{"formula": "hexagonal lanthanum(III) oxide", "case": "Sn dopant on a La site, total spin moment of 1 μB in the 0 charge state and 0 μB in the -1 charge state", "xc": "hybrid DFT (HSE06)", "remark": "one charge is never the lowest (negative U)", "(0/-1) level relative to the valence band maximum [eV]": 2.64, "(0/-1) level's depth below the conduction band minimum [eV]": 2.60}
{"formula": "hydroxylated bixbyite In2O3(111) with 3.4 bridging OH/nm²", "case": "reaction O-H* + Sn(OMe)4 → O-Sn(OMe)3* + MeOH (first ligand exchange), A = 1.78 nm² per surface cell", "xc": "r2SCAN+rVV10", "remark": "not checked against measurements", "binding energy before reaction (negative if bound) [eV]": -3.61, "energy change on going from the separated reactants to the separated products [eV]": -1.78, "reaction energy for the lowest-energy site found, between separated reactants and separated products [eV]": -1.88, "reaction energy ΔE, separated reactants → adsorbed products (before desorption) [eV]": -2.58, "desorption energy of the gas-phase product [eV]": 0.80}
{"formula": "single F atom on suspended graphene containing a hexavacancy (one C6 ring removed)", "case": "at the point of landing", "xc": "r2SCAN+rVV10", "m_opp,max within the PAW sphere [μ_B]": 0.58, "magnitude of the largest atomic moment in its PAW sphere [μ_B]": 0.59}
{"formula": "amorphous In-Zn-O with In:Zn = 2:1", "case": "Zn atom (bonded to 4 O at 1.87 to 2.19 Å), quenched sample no. 3, free of defects", "xc": "r2SCAN with semicore states", "remark": "such values missed their lab check; a learned potential made the glass", "electric quadrupole interaction constant C_Q(⁶⁷Zn) [MHz]": 35.9}
{"formula": "corundum (aluminium oxide)", "case": "complex of a Si dopant on an Al site and a La dopant on an Al site, charge -1, atom: Si with 3 O at 1.69 to 1.72 Å, part of the defect", "xc": "r2SCAN ΔSCF", "remark": "such values missed their lab check; the frozen core may make Si's shifts 10 to 20% too large", "Si 2p core-level binding energy shift relative to substitutional Si on the Al site in charge state +1 [eV]": -3.63, "initial-state Si 2p binding-energy shift with respect to the Si_Al defect with charge +1 [eV]": -3.55, "final-state contribution to the Si 2p core-level shift relative to Si on the Al site in charge state +1 [eV]": -0.08}
{"formula": "the reaction 11/8 Mo5Si3(s) + MoO2Br2(g) → 21/8 Mo3Si(s) + SiO2(s) + 1/2 SiBr4(g)", "xc": "rev-vdW-DF2", "remark": "this method missed its lab check, putting depositions too far uphill", "reaction energy from total electronic energies [eV]": -3.68, "reaction free energy at 200 °C with each gas at 1 bar [eV]": -2.92, "reaction free energy at 300 °C with each gas at 1 bar [eV]": -2.78, "reaction free energy at 400 °C with each gas at 1 bar [eV]": -2.64}
{"formula": "lone Fe adatom on stepped Cu(111) at the B step (triangular microfacet)", "xc": "r2SCAN+rVV10", "remark": "this method missed its lab check on metal adatoms", "E_ads(step foot) relative to the gas-phase atom (negative = exothermic) [eV]": -3.832}
{"formula": "aqueous Al-O scission with OH⁻ as the etching species (AlCl2(H2O)-OAl(OH)2(H2O) cluster for Al2O3)", "case": "hydrolytic pathway, 1 M etchant, 3 added explicit waters", "xc": "r2SCAN-D4/SMD//B3LYP-D4", "remark": "this method missed its lab check; includes the metal's uptake of water; the metal may hold too few waters; forms with a further bridge, which can be much lower, were left out", "ΔG of the reactant complex vs. separated reactants (25 °C) [kJ mol⁻¹]": -72.5, "activation free energy ΔG‡ for breaking the Al-O bond at 25 °C (referenced to infinitely separated reactants) [kJ mol⁻¹]": -49.4, "product-complex free energy at 25 °C, referenced to the free reactants [kJ mol⁻¹]": -71.2}
{"formula": "pre-reactive complex of the abstraction Ga(C2H5)3 + Cl → Ga(CH3CH)(C2H5)2 + HCl in the gas phase", "case": "doublet state", "xc": "ωB97M-V//ωB97X-D3(BJ)", "remark": "not checked against measurements", "298 K enthalpy referenced to the isolated reactants [kJ mol⁻¹]": -206.7}
{"formula": "amorphous mixed oxide of indium, gallium and zinc in the atomic proportions 1:1:2", "case": "In atom (bonded to 6 O at 2.11 to 2.30 Å), quenched sample no. 7, free of defects", "xc": "r2SCAN with semicore states", "remark": "such values missed their lab check, which had only other elements; a learned potential made the glass; the sign means little, as η is near 1", "quadrupole coupling constant C_Q of ¹¹⁵In [MHz]": -110}
{"formula": "amorphous In-Ga-Zn oxide (In:Ga:Zn = 1:2:1)", "case": "O atom (bonded to 3 Ga; 2.43 Å from the defect) at interstitial H (charge +1; as a hydroxyl; nearest metals Ga at 2.5 Å, In at 2.7 Å, In at 3.0 Å, Zn at 3.0 Å and Ga at 3.1 Å)", "xc": "DFT (r2SCAN)", "remark": "not checked against measurements; a learned potential made the glass; without the cell's charged background, about 0.2 eV higher per unit of positive charge; with the core hole its sign may differ", "initial-state contribution to the O 1s binding energy shift from the average over O atoms in the defect-free film [eV]": 0.28, "O 1s binding energy shift in the initial-state approximation, relative to the same atom without the defect [eV]": 0.19}
{"formula": "Si0.5Ge0.5(100) surface with OH bound to the Si atom and H to the Ge atom of each dimer, on alternating sides of the row", "case": "Si atom (in SiH3; bonded to 3 H, and to O of the surface) of the adsorbed product of the step O-H* + SiH3(NiPr2) → O-SiH3* + HNiPr2, θ = 0.82 nm⁻²", "xc": "PBEsol ΔSCF on r2SCAN+rVV10 geometries", "remark": "its lab check passed, but had no case like this; one random arrangement of the alloy; the product may have lower forms", "Si 2p3/2 binding energy (referenced to the vacuum level of the adsorbate-free surface, calibrated to one measured line) [eV]": 105.85, "XPS chemical shift of Si 2p3/2 from the substrate component [eV]": 2.08}
{"formula": "monoclinic ZrO2", "sg": "P21/c", "case": "Mg on Zr's site next to Nb on Zr's site, charge -2, spin 1/2, about C1 symmetry, nucleus: O with 1 Nb at 2.01 Å and 2 Zr at 2.09 to 2.14 Å, 2.01 Å from the atom with the most spin", "xc": "PBEsol on HSE06 geometries", "¹⁷O A_iso [MHz]": 3.46, "anisotropic ¹⁷O hyperfine coupling constant b (A∥ = a + 2b) [MHz]": -2.93, "net spin within the atom's Voronoi cell [electrons]": 0.028}
{"formula": "Ti(OH)3-NHTi(OH)3 + HO2⁻ in water, Ti-N cleavage with the O-O bond of HO2⁻ preserved (cluster model of the oxidized surface of a nitride of Ti)", "case": "3 additional explicit waters, etchant concentration 1 mol L⁻¹, via initial coordination of the entering ligand to the metal, not the lowest route located", "xc": "ωB97M-V/SMD//B3LYP-D4", "remark": "this method missed its lab check; the metal has fewer neighbors than in many solids, so may react far more easily than its film; the metal may hold too few waters; ωB97M-V's barriers on metals are below measured ones; forms with a further bridge, which can be much lower, were left out", "activation free energy at 25 °C (largest rise from the reactants or any earlier minimum) [kJ mol⁻¹]": 24.7}
{"formula": "upward diffusion of subsurface boron at the Ni/Si-terminated (010) facet of NiSi", "case": "cell convention b < a < c, B, 1.7 nm⁻², most stable site with depth d ≤ 2.15 Å → most stable site on the surface", "xc": "r2SCAN+rVV10 on rescaled rev-vdW-DF2 geometries", "remark": "not checked against measurements; a host atom moved far off its site; metastable, as a structure with a displaced host atom lies over 1 eV lower", "Ea (overall, without ZPE) [eV]": 0.46}
{"formula": "the reaction H2O2* → OOH* + H* on Ir(111) precovered with 7.8 CO per nm²", "case": "1.03 nm² cell", "xc": "optB88-vdW//rev-vdW-DF2", "remark": "the same calculation in rev-vdW-DF2 missed its lab check on clean surfaces' barriers; the layer rearranges into a higher form than its reference, and a lower one may exist", "barrier height from the adsorbed reactant to the transition state [eV]": 0.62}